Compound	Symmetry	Theory	Result	measured
CaZrN2 (calcium zirconium nitride)	R-3m	r2SCAN, with polar phonons by Feynman's polaron	Fröhlich polaron mass for electrons 0.360 m_e	-
Y2Pt2In intermetallic	P4/mbm	r²SCAN	cell volume per atom 22.0 Å³/atom	-
CsBiO2 (cesium bismuth oxide)	C2/c	r²SCAN	mass per unit volume 6.32 g/cm³; cohesive energy 3.62 eV/atom	-
PbGe2Se3	Cmc21	r2SCAN+rVV10	net magnetization 0.00 μB/atom	-
Cs2SnSb2 (cesium tin antimonide)	Ibam	r2SCAN, of the electrons alone, at long wavelengths	birefringence Δn 0.665; refractive index 2.544	-
V2TcRu intermetallic	Fm-3m	r²SCAN	net magnetization 0.16 μB/atom	-
Ba3Al2Ge2	Immm	r²SCAN	ρph(300 K) along the most conductive axis 50.76 μΩ-cm	-
PdK2Br3F	Amm2	r²SCAN	formation energy -1.59 eV/atom	-
KLiO (potassium lithium oxide)	P63/mmc	a calculation of effective masses (r2SCAN on HSE06's structure, without spin-orbit coupling)	average effective mass of holes 2.61 m_e; electron effective mass for density of states calculations 0.46 m_e; effective electron mass mn* in the direction of lowest mass 0.39 m_e; electron effective mass in the heaviest direction 0.52 m_e; CB to CB+1 separation ΔE at the CBM k-point 2.05 eV; hole DOS mass 4.53 m_e	-
Th2EuB6C3	R-3m	LDA	inverse absorption coefficient α⁻¹ at 30.4 nm from time-dependent density functional theory 25.2 nm; inverse absorption coefficient α⁻¹ at 58.4 nm from time-dependent density functional theory 9.9 nm; TDDFT reflectance at 30.4 nm 1.7 %; TDDFT reflectance at 58.4 nm 8.2 %	-
CaNi2As2 (calcium nickel arsenide)	I4/mmm	r²SCAN	root mean square Fermi velocity 5.71 10⁵ m/s	-
NbP	I41md	r²SCAN	mass per unit volume 6.44 g/cm³; E_hull (compound itself excluded from the hull) -166 meV atom⁻¹; cohesive energy 6.02 eV/atom; electronic density of states at the Fermi level N(EF) 0.05 per eV per atom	density 6.504 g/cm³ (X-ray)